Q: What does transition-state theory on r²SCAN+rVV10 give for the reaction O-H* + SiH2I2 → O-SiH2I* + HI on model SiOCH: methylated a-SiO₂, 2.8 Si-CH₃ nm⁻², 1.4 OH nm⁻² (1.45 nm² periodic slab, gas held at 10 Pa) (remark: this method missed its lab check on sticking probabilities; one patch of a glass that a learned potential made; the slab may have a lower form)?
A: The log10 of the net rate per site in s⁻¹ at 150 °C, ignoring competing reactions is -6.0, the log10 of the net rate per site in s⁻¹ at 250 °C, ignoring competing reactions is -5.2, the log10 of the net rate per site in s⁻¹ at 350 °C, ignoring competing reactions is -4.7 and the log10 of the net rate per site in s⁻¹ at 450 °C, ignoring competing reactions is -4.3.

Q: What does transition-state theory on ωB97M-V//r²SCAN+rVV10 give for the reaction N-H* + Ru(EtCp)(dmpd) → N-Ru(dmpd)* + EtCpH (Ru(EtCp)(dmpd) = (2,4-dimethylpentadienyl)(ethylcyclopentadienyl)ruthenium) at a full inhibitor layer of acetic acid (bound by AcOH + NH2* → C2H3O2* + NH3; 4.3 per nm²) on a-Si₃N₄ slab terminated by NH₂ (4.3 nm⁻²) and NH (4.3 nm⁻²) (1.16 nm² periodic slab, gas held at 10 Pa) (remark: not checked against measurements; a spectator ligand has slipped on or left its metal; its edge-sharing tetrahedra may be unusually reactive; one patch of a glass that a learned potential made; the slab has a lower form; with estimated vibrations)?
A: The log10 of the net rate per site in s⁻¹ at 150 °C, ignoring competing reactions is -34.8, the log10 of the net rate per site in s⁻¹ at 250 °C, ignoring competing reactions is -28.6 and the log10 of the net rate per site in s⁻¹ at 350 °C, ignoring competing reactions is -24.3.